Formula, System, Functional, Remark, Result
Si diffusion along the coincidence interface of Rh(111) with bcc Ta(110), "matched at 6:5 surface cells, rotated by 19.5°, Ta strained by -0.4% and -2.4%", r2SCAN meta-GGA, "this method missed its lab check; an idealized interface; metastable, as the host can rebuild around the defect; may depend on the cell's width", "activation energy including any defect formation (along [-101]) 2.08 eV; activation energy including any defect formation (along [1-21]) 2.08 eV; activation energy in the easiest direction minus the bulk's -0.77 eV; activation energy in the easiest direction minus the bulk's, plus the segregation energy -0.84 eV"
H diffusion along the coincidence interface of Cu(111) with N-terminated WC-type TaN(0001), "matched at 4:3 surface cells, rotated by 30°, TaN strained by -0.6% and -0.6%", RPBE, the same calculation in r2SCAN missed its lab check; an idealized interface, "activation energy including any defect formation (along [-101]) 0.86 eV; activation energy including any defect formation (along [1-21]) 0.86 eV; activation energy in the easiest direction minus the bulk's 0.55 eV; activation energy in the easiest direction minus the bulk's, plus the segregation energy -0.02 eV"
S diffusion along the coincidence interface of Cu(111) with Ru(0001), "matched at 13:12 surface cells, rotated by 16.1°, Ru strained by -2.7% and -2.7%", RPBE, the same calculation in r2SCAN missed its lab check; an idealized interface, "activation energy including any defect formation (along [-101]) 1.26 eV; activation energy including any defect formation (along [1-21]) 1.26 eV; activation energy in the easiest direction minus the bulk's -0.02 eV; activation energy in the easiest direction minus the bulk's, plus the segregation energy -0.67 eV"
Mg diffusion along the Σ7 (321)[-111] symmetric tilt grain boundary in fcc Rh, -, GGA-PBEsol, the same calculation in r2SCAN missed its lab check, "activation energy including any defect formation (along [-111]) 1.85 eV; activation energy including any defect formation (along [1-45]) 2.17 eV; activation energy in the easiest direction minus the bulk's -2.07 eV; activation energy in the easiest direction minus the bulk's, plus the segregation energy -2.27 eV"
B diffusion along the Σ11 (113)[1-10] symmetric tilt grain boundary in fcc Ir, -, RPBE, the same calculation in r2SCAN missed its lab check, "activation energy including any defect formation (along [1-10]) 2.04 eV; activation energy including any defect formation (along [33-2]) 2.45 eV; activation energy in the easiest direction minus the bulk's -0.22 eV; activation energy in the easiest direction minus the bulk's, plus the segregation energy -1.26 eV"
diffusion of phosphorus along the Σ5 (310)[001] symmetrical tilt grain boundary in body-centered cubic molybdenum, -, RPBE, the same calculation in r2SCAN missed its lab check, "activation energy including any defect formation (along [001]) 1.63 eV; activation energy including any defect formation (along [1-30]) 1.63 eV; activation energy in the easiest direction minus the bulk's -1.98 eV; activation energy in the easiest direction minus the bulk's, plus the segregation energy -3.54 eV"
Zn diffusion along the Σ5 twist grain boundary on the (001) plane of fcc Cu, -, GGA-PBEsol, the same calculation in r2SCAN missed its lab check, "activation energy including any defect formation (along [310]) 0.95 eV; activation energy including any defect formation (along [-130]) 0.94 eV; activation energy in the easiest direction minus the bulk's -1.07 eV; activation energy in the easiest direction minus the bulk's, plus the segregation energy -1.20 eV"
Zr diffusion along the coincidence interface of Cu(111) with C-terminated 3C-SiC(-1-1-1), "13:9 lattice match, 13.9° rotation, strains of -1.4% and -1.4% in SiC", r2SCAN meta-GGA, this method missed its lab check; an idealized interface, "activation energy including any defect formation (along [-101]) 1.59 eV; activation energy including any defect formation (along [1-21]) 1.59 eV; activation energy in the easiest direction minus the bulk's 0.04 eV; activation energy in the easiest direction minus the bulk's, plus the segregation energy -2.03 eV"
S diffusion along the Σ11 (113)[11̄0] symmetric tilt grain boundary in fcc Ag, -, r2SCAN meta-GGA, this method missed its lab check, "activation energy including any defect formation (along [1-10]) 1.00 eV; activation energy including any defect formation (along [33-2]) 1.20 eV; activation energy in the easiest direction minus the bulk's -0.15 eV; activation energy in the easiest direction minus the bulk's, plus the segregation energy -0.24 eV"
Ga diffusion along the coincidence interface of Rh(111) with Ti-terminated TiN(111), "matched at 16:13 surface cells, rotated by 13.9°, TiN strained by -0.4% and -0.4%", RPBE, "the same calculation in r2SCAN missed its lab check; an idealized interface; metastable, as the host can rebuild around the defect", "activation energy including any defect formation (along [-101]) 2.87 eV; activation energy including any defect formation (along [1-21]) 2.87 eV; activation energy in the easiest direction minus the bulk's -0.26 eV; activation energy in the easiest direction minus the bulk's, plus the segregation energy -0.36 eV"
Ni diffusion in bulk hcp Ru, -, r2SCAN meta-GGA, this method missed its lab check, activation energy including any defect formation 4.82 eV
H diffusion along the coincidence interface of Mo(001) with TiN(001), "matched at 8:9 surface cells, rotated by 45°, TiN strained by -0.7% and -0.7%", GGA-PBEsol, the same calculation in r2SCAN missed its lab check; an idealized interface, "activation energy including any defect formation (along [010]) 0.56 eV; activation energy including any defect formation (along [-100]) 0.56 eV; activation energy in the easiest direction minus the bulk's 0.40 eV; activation energy in the easiest direction minus the bulk's, plus the segregation energy -0.43 eV"
Mo diffusion along the coincidence interface of Rh(111) with Al-terminated α-Al2O3(0001), "matched at 3:1 surface cells, rotated by 30°, Al2O3 strained by -2.2% and -2.2%", RPBE, the same calculation in r2SCAN missed its lab check; an idealized interface; the cell's two interfaces act on each other across the thin layer, "activation energy including any defect formation (along [-101]) 2.47 eV; activation energy including any defect formation (along [1-21]) 2.47 eV; activation energy in the easiest direction minus the bulk's -1.21 eV; activation energy in the easiest direction minus the bulk's, plus the segregation energy -1.50 eV"
Mg diffusion along the coincidence interface of Cu(111) with N-terminated TiN(111), "matched at 4:3 surface cells, rotated by 30°, TiN strained by -2.4% and -2.4%", GGA-PBEsol, the same calculation in r2SCAN missed its lab check; an idealized interface, "activation energy including any defect formation (along [-101]) 1.01 eV; activation energy including any defect formation (along [1-21]) 1.01 eV; activation energy in the easiest direction minus the bulk's -0.87 eV; activation energy in the easiest direction minus the bulk's, plus the segregation energy -1.89 eV"
N diffusion along the Rh(111)/Si-terminated 3C-SiC(111) coincidence interface, "4:3 lattice match, 30° rotation, strains of 0.7% and 0.7% in SiC", RPBE, the same calculation in r2SCAN missed its lab check; an idealized interface, "activation energy including any defect formation (along [-101]) 1.58 eV; activation energy including any defect formation (along [1-21]) 1.58 eV; activation energy in the easiest direction minus the bulk's 0.45 eV; activation energy in the easiest direction minus the bulk's, plus the segregation energy -0.49 eV"
diffusion of Cu through the fcc Au lattice, -, RPBE, the same calculation in r2SCAN missed its lab check, activation energy including any defect formation 0.79 eV
diffusion of silicon along the Σ5 (310)[001] symmetrical tilt grain boundary in body-centered cubic tungsten, -, r2SCAN meta-GGA, this method missed its lab check, "activation energy including any defect formation (along [001]) 2.70 eV; activation energy including any defect formation (along [1-30]) 2.70 eV; activation energy in the easiest direction minus the bulk's -2.55 eV; activation energy in the easiest direction minus the bulk's, plus the segregation energy -3.69 eV"
Cu diffusion along the coincidence interface of Ru(0001) with N-terminated WC-type TaN(0001), "16:13 lattice match, 13.9° rotation, strains of 2.2% and 2.2% in TaN", GGA-PBEsol, the same calculation in r2SCAN missed its lab check; an idealized interface; not relaxed in its magnetic state, "activation energy including any defect formation (along [2-1-10]) 2.96 eV; activation energy including any defect formation (along [01-10]) 2.96 eV; activation energy in the easiest direction minus the bulk's -2.06 eV; activation energy in the easiest direction minus the bulk's, plus the segregation energy -2.92 eV"
Mg diffusion along the coincidence interface of Cu(111) with Al-terminated α-Al₂O₃(0001), "13:4 lattice match, 13.9° rotation, strains of -4.2% and -4.2% in Al₂O₃", r2SCAN meta-GGA, "this method missed its lab check; an idealized interface; metastable, as the host can rebuild around the defect; the cell's two interfaces act on each other across the thin layer", "activation energy including any defect formation (along [-101]) 1.74 eV; activation energy including any defect formation (along [1-21]) 1.74 eV; activation energy in the easiest direction minus the bulk's -0.05 eV; activation energy in the easiest direction minus the bulk's, plus the segregation energy -2.30 eV"
Ti diffusion along the coincidence interface of Ru(0001) with Al-terminated α-Al2O3(0001), "3:1 lattice match, 30° rotation, strains of -1.6% and -1.6% in Al₂O₃", r2SCAN meta-GGA, this method missed its lab check; an idealized interface; the cell's two interfaces act on each other across the thin layer, "activation energy including any defect formation (along [2-1-10]) 3.17 eV; activation energy including any defect formation (along [01-10]) 3.17 eV; activation energy in the easiest direction minus the bulk's -1.89 eV; activation energy in the easiest direction minus the bulk's, plus the segregation energy -3.25 eV"
Si diffusion along the coincidence interface of Rh(111) with O-terminated α-quartz SiO2(0001), "matched at 13:4 surface cells, rotated by 13.9°, SiO2 strained by -1.5% and -1.5%", RPBE, "the same calculation in r2SCAN missed its lab check; an idealized interface; metastable, as the host can rebuild around the defect; may depend on the cell's width", "activation energy including any defect formation (along [-101]) 3.25 eV; activation energy including any defect formation (along [1-21]) 3.25 eV; activation energy in the easiest direction minus the bulk's 0.63 eV; activation energy in the easiest direction minus the bulk's, plus the segregation energy -2.51 eV"
W diffusion along the coincidence interface of Ru(0001) with N-terminated TiN(111), "16:13 lattice match, 13.9° rotation, strains of 0.3% and 0.3% in TiN", RPBE, the same calculation in r2SCAN missed its lab check; an idealized interface, "activation energy including any defect formation (along [2-1-10]) 3.24 eV; activation energy including any defect formation (along [01-10]) 3.24 eV; activation energy in the easiest direction minus the bulk's -1.66 eV; activation energy in the easiest direction minus the bulk's, plus the segregation energy -2.52 eV"